Computed values

CsRbCa2Sb2 (space group P4mm) was studied in r²SCAN, where its atomic volume equals 42.7 Å³ per atom.